fully strained (unrelaxed in-plane) epitaxial Re layer on Au(110)
functional: RPBE
remark: the same calculation in r2SCAN+rVV10 missed its lab check on wetting
energy per atom to add monolayer 3 from the unstrained bulk metal: -0.11 eV

amorphous In-Ga mixed oxide with a molar In-to-Ga ratio of 3:1, 13 O atoms (those within 4 Å of the defect) at an O vacancy holding one H (charge +1; as H on metal; the missing O was bonded to 3 In and 1 Ga; nearest metals In at 2.1 Å, In at 2.4 Å, In at 2.5 Å, Ga at 3.2 Å and Ga at 3.4 Å)
functional: r2SCAN
remark: not checked against measurements; a learned potential made the glass; includes a lasting rearrangement of the glass; without the cell's charged background, about 0.2 eV higher per unit of positive charge
mean initial-state O 1s binding-energy shift (relative to the same atoms without the defect): -0.03 eV

sinoite (disilicon dinitride oxide), O on the N site, charge 0, spin 1/2, about C1 symmetry, nucleus: O with 2 Si at 1.63 Å, part of the defect, 2.9 Å from the atom with the most spin
functional: HSE06
remark: this charge is never the stable one
principal ¹⁷O hyperfine value (smallest in size): 0.22 MHz
principal ¹⁷O hyperfine value (middle in size): 0.24 MHz
principal ¹⁷O hyperfine value (largest in size): -0.25 MHz
core-polarization part of the isotropic ¹⁷O hyperfine coupling: -0.02 MHz

LaPd2As2 [I4/mmm], r2SCAN structure
functional: HSE06 + Boltzmann transport with a constant mean free path
remark: the same calculation in r2SCAN missed its lab check
ordinary weak-field Hall coefficient at 295 K (negative if electron-like) (field along a): 4.33 ×10⁻¹⁰ m³/C
ordinary weak-field Hall coefficient at 295 K (negative if electron-like) (field along c): 2.90 ×10⁻¹⁰ m³/C
ordinary weak-field Hall coefficient at 295 K (negative if electron-like) (averaged over directions): 3.86 ×10⁻¹⁰ m³/C

clean TiN (100) facet, reaction [C2H3O2]* + Ru(EtCp)2 → EtCp* + [C2H3O2]Ru(EtCp)* (Ru(EtCp)2 = bis(ethylcyclopentadienyl)ruthenium) at a full inhibitor layer of acetic acid (bound by AcOH → C2H3O2* + ½ H2; 5.6 per nm²), 1.78 nm² cell
functional: optB88-vdW//r2SCAN+rVV10
remark: not checked against measurements; from a constrained structure, not a true saddle
transition-state energy (relative to the separated reactants): 4.29 eV
activation barrier (from the adsorbed state): 5.05 eV

a shorted capacitor of polar (Pca21) Hf0.5Zr0.5O2 (001) between W(110) electrodes, 8 cation planes thick, ordered alloy, bcc W strained to fit the film, abrupt single-domain model, polarization counted from cubic fluorite, with 1/2 N added for each outermost cation at its top interface, at the bottom electrode
functional: LDA on r2SCAN+rVV10 geometries
remark: the same calculation in r2SCAN+rVV10 missed its lab check; includes any change in the interface's bonding
change in the electron barrier on polarization switching (pointing away from the electrode minus toward it): -0.26 eV

bixbyite indium oxide [Ia3̄], Au substituting for In, S6-symmetric In site, charge +2, no free-carrier scattering, 1e20 defects/cm³
functional: PBEsol (partly with r2SCAN force constants) + T-matrix and Boltzmann transport
remark: the same calculation in r2SCAN missed its lab check on dopants that give free carriers; the defect's scattering is probably a little low
mean phonon-defect scattering rate from the force-constant change alone (0.5 THz): 0.043 ns⁻¹
mean phonon-defect scattering rate from the force-constant change alone (1 THz): 0.58 ns⁻¹
mean phonon-defect scattering rate from the force-constant change alone (1.5 THz): 2.4 ns⁻¹
mean phonon-defect scattering rate from the force-constant change alone (2 THz): 7.0 ns⁻¹
mean phonon-defect scattering rate from the force-constant change alone (3 THz): 35 ns⁻¹
mean phonon-defect scattering rate from the force-constant change alone (4 THz): 54 ns⁻¹

clean (110)-oriented RuAl surface, surface Ru atom (bonded to H, 6 Al and 4 Ru, and to C of the adsorbate; 0.1 Å above the adsorbate-free surface's top heavy atom) beside reacted SiMe3(OMe) (split into C3H9OSi (on Al and Ru) and CH3 (on Al and Ru)), coverage 1.00 per nm²
functional: RPBE ΔSCF on r2SCAN+rVV10 geometries
remark: its lab check passed, but had no case like this; its calibration, in a metal, may not carry over; other products may be lower
core-level Ru 3d5/2 binding energy (from the Fermi level, calibrated to one measured line): 278.79 eV

the gas-phase reaction Hf(NEt2)(OMe)3 → Hf(NHEt)(OMe)3 + C2H4
functional: CCSD(T)//PBE0-D3(BJ)
remark: not checked against measurements
reaction enthalpy at 298 K: 74.7 kJ/mol

gas-phase reaction Hf(N(CH3)2)3Cp + C6H5OH → Hf(OC6H5)(N(CH3)2)3 + CpH, second reactant: a molecular model of a phenolic hydroxyl; surface modeled: an oxidised carbon mask, or a resist
functional: ωB97X-D3(BJ)
Hf-C distance (reacting bond in the first reactant): 2.51 Å
Hf-C Mayer bond order (reacting bond in the first reactant): 1.60
Hirshfeld charge on the Hf in the first reactant: 0.63 e
H-O distance (reacting bond in the second reactant): 0.96 Å
H-O Mayer bond order (reacting bond in the second reactant): 0.96

polar orthorhombic (Pca21) ZrO₂ with Gd on 12.5% of the cation sites and Ta on 12.5% of the cation sites, stress-free, one quasi-random Zr24Gd4Ta4O64 cell
functional: HSE06
remark: not checked against measurements
mean optical permittivity: 4.67

SrSnO₃ (perovskite), (001) film at 0% biaxial strain, space group Pnma, pseudocubic axes a ≤ b
functional: LDA
remark: the same calculation in r2SCAN+rVV10 missed its lab check; r2SCAN+rVV10 missed a lab check of how strain shifts anatase's soft mode
soft-mode frequency along a: 158 cm-1
soft-mode frequency along b: 147 cm-1
soft-mode frequency along c: 158 cm-1
soft-mode share of the ionic permittivity along a: 0.11
soft-mode share of the ionic permittivity along b: 0.30
soft-mode share of the ionic permittivity along c: 0.10